[DFT-HSE06] InNbTa in I4mm, V_In (q = 0), 27-atom supercell, referenced to the pure elements (remark: doubtful: it includes the strain energy of another functional's geometry): ΔE_f = 3.54 eV